Calculated properties

| compound | system | functional | remark | result |
|---|---|---|---|---|
| amorphous indium gallium zinc oxide with an atomic ratio of In:Ga:Zn = 2:1:3 | O atom (bonded to 1 In, 1 Ga and 1 Zn at 1.83 to 2.08 Å), defect-free quenched configuration #1 | r2SCAN with semicore states | such values missed their lab check; a learned potential made the glass | ¹⁷O quadrupole coupling C_Q (eQV_zz/h) 5.22 MHz |
| non-crystalline InGaZnO4 formed by cooling at 3 kelvin per picosecond | O atom (bonded to 1 In, 1 Ga and 1 Zn; 2.67 Å from the defect) at interstitial H (charge +1; as a hydroxyl; nearest metals Zn at 2.3 Å, Ga at 2.4 Å, In at 2.5 Å, In at 2.8 Å and Zn at 3.0 Å) | HSE06 on r2SCAN geometries | such values missed their lab check; a learned potential made the glass; includes a lasting rearrangement of the glass; the sign means little, as η is near 1 | ¹⁷O quadrupole coupling C_Q (eQV_zz/h) 4.02 MHz |
| amorphous indium gallium zinc oxide with an atomic ratio of In:Ga:Zn = 5:1:3 | O atom (bonded to 3 In and 1 Zn; 2.50 Å from the defect) at an O vacancy holding two H (charge 0; as two H on metals; the missing O was bonded to 3 In and 1 Ga; nearest metals Ga at 1.9 Å, In at 2.3 Å, In at 2.3 Å, In at 2.4 Å and In at 3.5 Å) | HSE06 on r2SCAN geometries | such values missed their lab check; a learned potential made the glass | ¹⁷O quadrupole coupling C_Q (eQV_zz/h) 4.20 MHz |
| amorphous In-Ga-Zn oxide (In:Ga:Zn = 2:2:1) | O atom (bonded to 2 In and 1 Ga; 2.78 Å from the defect) at interstitial H (charge -1; as H on metal; nearest metals Ga at 1.6 Å, Ga at 2.4 Å, Zn at 2.5 Å, Zn at 3.0 Å and In at 3.5 Å) | LAK on r2SCAN geometries | such values missed their lab check; a learned potential made the glass; usually not the lowest form at this charge; includes a lasting rearrangement of the glass | ¹⁷O quadrupole coupling C_Q (eQV_zz/h) 5.11 MHz |
| amorphous indium gallium zinc oxide with an atomic ratio of In:Ga:Zn = 10:1:1 | O atom (bonded to 4 In at 2.10 to 2.45 Å), defect-free quenched configuration #4 | r²SCAN | such values missed their lab check; a learned potential made the glass | ¹⁷O quadrupole coupling C_Q (eQV_zz/h) 2.51 MHz; EFG asymmetry parameter η 0.47 |
| amorphous In-Ga-O with In:Ga = 1:1 | O atom (bonded to 1 In and 3 Ga; 2.66 Å from the defect) at an O vacancy holding two H (charge 0; as two H on metals; the missing O was bonded to 1 In and 2 Ga; nearest metals Ga at 1.8 Å, In at 2.1 Å, Ga at 2.9 Å, Ga at 3.0 Å and Ga at 3.3 Å) | HSE06 on r2SCAN geometries | such values missed their lab check; a learned potential made the glass; includes a lasting rearrangement of the glass | ¹⁷O quadrupole coupling C_Q (eQV_zz/h) 2.86 MHz |
| amorphous In-Ga-O with In:Ga = 1:5 | O atom (bonded to 1 In and 2 Ga at 1.81 to 2.32 Å), defect-free quenched configuration #2 | HSE06 on r2SCAN geometries | such values missed their lab check; a learned potential made the glass; the sign means little, as η is near 1 | ¹⁷O quadrupole coupling C_Q (eQV_zz/h) 4.42 MHz |
| amorphous-phase In2O3 | O atom (bonded to 3 In; 3.26 Å from the defect) at an O vacancy holding two H (charge 0; as two H on metals; the missing O was bonded to 4 In; nearest metals In at 2.0 Å, In at 2.2 Å, In at 2.3 Å, In at 2.6 Å and In at 3.7 Å) | HSE06 on r2SCAN geometries | such values missed their lab check; a learned potential made the glass | ¹⁷O quadrupole coupling C_Q (eQV_zz/h) 4.92 MHz |
| amorphous In-Zn oxide (In:Zn = 2:1) | O atom (bonded to 2 In and 2 Zn; to 2 In and 1 Zn without the defect; 3.77 Å from the defect) at interstitial H (charge +1; as a hydroxyl; nearest metals Zn at 2.7 Å, In at 2.7 Å, In at 2.9 Å, Zn at 3.0 Å and In at 3.2 Å) | HSE06 on r2SCAN geometries | such values missed their lab check; a learned potential made the glass | ¹⁷O quadrupole coupling C_Q (eQV_zz/h) -1.99 MHz |
| amorphous indium gallium zinc oxide with an atomic ratio of In:Ga:Zn = 1:2:1 | O atom (bonded to 1 In, 1 Ga and 1 Zn; 2.84 Å from the defect) at an O vacancy (charge +2; the missing O was bonded to 2 Ga and 1 Zn; nearest metals Zn at 2.1 Å, Ga at 2.7 Å, Ga at 2.9 Å, Ga at 3.3 Å and Ga at 3.3 Å) | r²SCAN | such values missed their lab check; a learned potential made the glass; includes a lasting rearrangement of the glass | ¹⁷O quadrupole coupling C_Q (eQV_zz/h) 5.34 MHz; EFG asymmetry parameter η 0.08 |
| amorphous In-Ga-O with In:Ga = 3:1 | O atom (bonded to 2 In and 1 Ga at 1.82 to 2.15 Å), defect-free quenched configuration #1 | LAK on r2SCAN geometries | such values missed their lab check; a learned potential made the glass; the sign means little, as η is near 1 | ¹⁷O quadrupole coupling C_Q (eQV_zz/h) -4.04 MHz |
| amorphous In-Zn-O with In:Zn = 1:5 | O atom (bonded to 1 In and 3 Zn; 3.64 Å from the defect) at an O vacancy (charge +2; the missing O was bonded to 4 Zn; nearest metals Zn at 2.0 Å, Zn at 2.4 Å, Zn at 2.4 Å, Zn at 2.5 Å and Zn at 3.2 Å) | HSE06 on r2SCAN geometries | such values missed their lab check; a learned potential made the glass; includes a lasting rearrangement of the glass | ¹⁷O quadrupole coupling C_Q (eQV_zz/h) -1.82 MHz |